First-principles data

* MgZn4Se4Te (Imm2), (010) surface, 6.1 Å film: r2SCAN+D3(BJ)-ATM conduction band minimum below the vacuum level 3.5 eV
* CaRbCO$_3$F (P$\bar{6}$m2): SevenNet-0 (machine-learned potential) formation energy -2.5 eV/atom
* TaP (I4$_1$md), neutral interstitial Ta (Ta$_\text{i}$), 36-atom cell, Ta-rich growth conditions: DFT-r2SCAN formation energy 6.8 eV
* IrCo (P-3m1), (10-10) surface, 6.9 Å film: DFT-HSE06 DOS within ~0.2 eV of E$_F$ 0.466 states/eV per atom, spin polarization P close to the Fermi level 5.79 %, max. atomic spin moment m$_s$ 2.244 μ_B
* Mo2N3 (Cm), neutral C interstitial, 30-atom cell, N-rich: DFT-r2SCAN formation energy 3.2 eV
* YFe2SiP (I4mm), Pt substituting for Fe, 1 in 10: LAK (remark: doubtful: it includes the strain energy of another functional's geometry) substitution energy E$_{sub}$ -1.7 eV
* NiMoB$_2$ (Pnma), (001) facet, d$_{slab}$ = 4.5 Å: DFT-HSE06 calculated band gap 0.0 eV
* SbSe2 (C2/m), sheet, 2 layers: rev-vdW-DF2 valence band maximum below the vacuum level 5.2 eV
* InAsS$_4$ (I$\bar{4}$), Ru atom occupying an As lattice site (RuAs), 1 in every 5 substituted: WC (remark: doubtful: it includes the strain energy of another functional's geometry) substitution energy E$_{sub}$ 0.3 eV
* Sn$_2$Pd$_3$S$_2$ (I2$_1$3), Te atom occupying a S lattice site (TeS), 1 in every 8 substituted: DFT-PBEsol DOS within ~0.4 eV of E$_F$ 0.366 states/eV per atom
* In$_2$Au$_4$ScLa (R$\bar{3}$m), Cd atom occupying an Au lattice site (CdAu) (14-fold site), 1 in every 16 substituted: r2SCAN+SOC substitution energy E$_{sub}$ 0.6 eV
* Cs2NaWF6 (Fm-3m), neutral Na interstitial, 30-atom cell, from the pure elements: rev-vdW-DF2 (remark: doubtful: it includes the strain energy of another functional's geometry) formation energy 2.2 eV
* Ca$_2$NH (R$\bar{3}$m): DFT-HSE06 formation energy -0.8 eV/atom
* SnZn$_2$Sc$_2$ (P4/mbm), (100) facet, d$_{slab}$ = 6.8 Å: DFT-HSE06 DOS within ~0.2 eV of E$_F$ 0.529 states/eV per atom
* Au (C2/m), (100) surface, 8.9 Å film: HISS+SOC (remark: doubtful: it includes the strain energy of another functional's geometry) specific surface energy 1.0 J/m² [measured: Au (fcc, Fm-3m): mean surface energy = 1.4 J/m² (solid surface tension)]
* Cd5Hg3Se6Te2 (P1), neutral Hg vacancy (next to 4 Se), 32-atom cell, from the pure elements: vdW-DF-C09 (remark: doubtful: it includes the strain energy of another functional's geometry) formation energy 2.1 eV
* Al$_5$Co$_3$Ru$_2$ (P4/mmm), (101) facet, d$_{slab}$ = 11.3 Å: DFT-r2SCAN average nearest-neighbour interatomic distance 2.439 Å, film thickness (nucleus to nucleus) 10.58 Å, smallest interatomic separation 2.356 Å
* wurtzite SiC, Be atom occupying a Si lattice site (BeSi), 1 in every 24 substituted: DFT-r2SCAN lattice parameter along the a axis 3.069 Å, c 5.055 Å, ⟨d$_{NN}$⟩ (dopant site, 4-fold coordination) 1.901 Å, atomic volume change ΔΩ/Ω$_0$ -0.255 %
* Rh2PdAl3 (P4/mmm), Hg substituting for Al (8-fold site), 16.7% Hg: rSCAN DOS within ~0.4 eV of E$_F$ 0.296 states/eV per atom
* AgAu$_2$Mg$_2$ (P4/mbm), neutral antisite Mg on the Ag sublattice (MgAg), 30-atom simulation cell, with respect to the elemental phases: DFT-HSE06 (remark: doubtful: it includes the strain energy of another functional's geometry) formation energy -0.6 eV
* Ru$_4$MoHf$_5$ (P4/mmm): DFT-PBEsol elastic stiffness coefficient c$_{33}$ 362.3 GPa, elastic stiffness coefficient c$_{44}$ 82.60 GPa, Hill-averaged Poisson ratio 0.298, aggregate compressional wave velocity V$_P$ 4.895 km s⁻¹, transverse wave speed c$_T$ in a polycrystalline solid 2.624 km s⁻¹, Debye temperature from elastic constants 341.0 K
* Au$_2$ScLuBa$_2$Te$_6$ (C2/m): SevenNet-l3i5 (machine-learned potential) Debye temperature from elastic constants 131.4 K
* NiAgCu5 (R3m), (11-20) surface, 5.2 Å film: DFT-PBEsol work function Φ 4.5 eV
* CrNb (Pm$\bar{3}$m), (110) facet, d$_{slab}$ = 10.8 Å: r2SCAN+rVV10 work function Φ 4.7 eV